With transition-state theory on r²SCAN+rVV10 with PBEsol's prefactor, we obtain for a single Hf adatom at a triangular-microfacet step edge (B step) on the (0001) face of Ti (remark: this method missed its lab check on barriers; the adatom is metastable, as it's lower once it enters or rearranges the surface; the prefactor is assumed, and may be tenfold off) a rate per path of descending the step by exchange (25 °C) of 58000 s⁻¹, a rate per path of descending the step by exchange (100 °C) of 1.8e+06 s⁻¹, a rate per path of descending the step by exchange (250 °C) of 9.2e+07 s⁻¹ and a rate per path of descending the step by exchange (400 °C) of 8.1e+08 s⁻¹.
With transition-state theory on PBEsol, we obtain for a W monomer at a close-packed step on V(110) (remark: the same calculation in r2SCAN+rVV10 missed its lab check on barriers; the adatom is metastable, as it's lower once it enters or rearranges the surface; the prefactor is assumed, and may be tenfold off; only a scale, as the barrier is under 3 kT) a rate per path of descending the step by exchange (250 °C) of 1.1e+11 s⁻¹ and a rate per path of descending the step by exchange (400 °C) of 2e+11 s⁻¹.
With transition-state theory on RPBE with PBEsol's prefactor, we obtain for a single Hf adatom at a triangular-microfacet step edge (B step) on the (111) face of Pd (remark: the same calculation in r2SCAN+rVV10 missed its lab check on barriers; the adatom is metastable, as it's lower once it enters or rearranges the surface; the slab's magnetism may be an artefact; the prefactor is assumed, and may be tenfold off; only a scale, as the barrier is under 3 kT) a rate per path of descending the step by exchange (25 °C) of 2.9e+11 s⁻¹, a rate per path of descending the step by exchange (100 °C) of 4.4e+11 s⁻¹, a rate per path of descending the step by exchange (250 °C) of 7e+11 s⁻¹ and a rate per path of descending the step by exchange (400 °C) of 9.1e+11 s⁻¹.
With transition-state theory on RPBE with PBEsol's prefactor, we obtain for the isolated Co adatom on Zr(0001) at an A step (square microfacet) (remark: the same calculation in r2SCAN+rVV10 missed its lab check on barriers; the program warned about an electronic state; functionals disagree on its spin; the slab's magnetism may be an artefact; the prefactor is assumed, and may be tenfold off) a rate per path of descending the step by exchange (25 °C) of 3e+06 s⁻¹, a rate per path of descending the step by exchange (100 °C) of 5e+07 s⁻¹, a rate per path of descending the step by exchange (250 °C) of 1.2e+09 s⁻¹ and a rate per path of descending the step by exchange (400 °C) of 7e+09 s⁻¹.
With transition-state theory on r²SCAN+rVV10 with PBEsol's prefactor, we obtain for Rh/Rh(111), single adatom at an A-type step with alternating Rh and Zn edge atoms (remark: this method missed its lab check on barriers; the slab's magnetism may be an artefact; the added element's arrangement is assumed; the prefactor is assumed, and may be tenfold off) a rate per path of descending the step by exchange (25 °C) of 4.8e+09 s⁻¹, a rate per path of descending the step by exchange (100 °C) of 1.9e+10 s⁻¹, a rate per path of descending the step by exchange (250 °C) of 9.6e+10 s⁻¹ and a rate per path of descending the step by exchange (400 °C) of 2.3e+11 s⁻¹.
Calculations on a single Cu adatom at a triangular-microfacet step edge (B step) on the (0001) face of Ru with transition-state theory on r²SCAN+rVV10 with PBEsol's prefactor (remark: this method missed its lab check on barriers; the program warned about an electronic state; the slab's magnetism may be an artefact; the prefactor is assumed, and may be tenfold off) yield a rate per path of descending the step by exchange (25 °C) of 5.6e-06 s⁻¹, a rate per path of descending the step by exchange (100 °C) of 0.019 s⁻¹ and a rate per path of descending the step by exchange (250 °C) of 200 s⁻¹.
With transition-state theory on r²SCAN+rVV10, we obtain for a single Al adatom at an Ag-substituted B-type step of Al(111), with every second edge atom replaced by Ag (remark: this method missed its lab check on barriers; the adatom is metastable, as it's lower once it enters or rearranges the surface; the added element's arrangement is assumed; the prefactor is assumed, and may be tenfold off) a rate per path of descending the step by exchange (25 °C) of 1.4e+10 s⁻¹ and a rate per path of descending the step by exchange (100 °C) of 3.8e+10 s⁻¹.
Calculations on the isolated Zr adatom on Cu(111) at an A step (square microfacet) with transition-state theory on r²SCAN+rVV10 (remark: this method missed its lab check on barriers; the adatom is metastable, as it's lower once it enters or rearranges the surface; a lower route may have been missed; the prefactor is assumed, and may be tenfold off) yield a rate per path of descending the step by exchange (25 °C) of 1.2e+07 s⁻¹, a rate per path of descending the step by exchange (100 °C) of 1.3e+08 s⁻¹, a rate per path of descending the step by exchange (250 °C) of 1.9e+09 s⁻¹ and a rate per path of descending the step by exchange (400 °C) of 8.7e+09 s⁻¹.
With transition-state theory on PBEsol, we obtain for a Co monomer at a close-packed step on Nb(110) (remark: the same calculation in r2SCAN+rVV10 missed its lab check on barriers; functionals disagree on its spin; the prefactor is assumed, and may be tenfold off) a rate per path of descending the step by exchange (25 °C) of 1.3e+07 s⁻¹, a rate per path of descending the step by exchange (100 °C) of 1.4e+08 s⁻¹, a rate per path of descending the step by exchange (250 °C) of 2.2e+09 s⁻¹ and a rate per path of descending the step by exchange (400 °C) of 1e+10 s⁻¹.
With transition-state theory on PBEsol with r²SCAN+rVV10's prefactor, we obtain for the isolated Rh adatom on Os(0001) at an A step (square microfacet) (remark: the same calculation in r2SCAN+rVV10 missed its lab check on barriers; the prefactor is assumed, and may be tenfold off) a rate per path of descending the step by exchange (25 °C) of 2.5e-10 s⁻¹, a rate per path of descending the step by exchange (100 °C) of 7.3e-06 s⁻¹, a rate per path of descending the step by exchange (250 °C) of 0.88 s⁻¹ and a rate per path of descending the step by exchange (400 °C) of 580 s⁻¹.
With transition-state theory on PBEsol with r²SCAN+rVV10's prefactor, we obtain for a single Rh adatom at a triangular-microfacet step edge (B step) on the (111) face of Au (remark: the same calculation in r2SCAN+rVV10 missed its lab check on barriers; the adatom is metastable, as it's lower once it enters or rearranges the surface; functionals disagree on its spin; the prefactor is assumed, and may be tenfold off; only a scale, as the barrier is under 3 kT) a rate per path of descending the step by exchange (400 °C) of 1.1e+11 s⁻¹.
Calculations on the isolated Sb adatom on Pt(111) at an A step (square microfacet) with transition-state theory on RPBE with PBEsol's prefactor (remark: the same calculation in r2SCAN+rVV10 missed its lab check on barriers; the prefactor is assumed, and may be tenfold off) yield a rate per path of descending the step by exchange (25 °C) of 20000 s⁻¹, a rate per path of descending the step by exchange (100 °C) of 840000 s⁻¹, a rate per path of descending the step by exchange (250 °C) of 5.9e+07 s⁻¹ and a rate per path of descending the step by exchange (400 °C) of 6.3e+08 s⁻¹.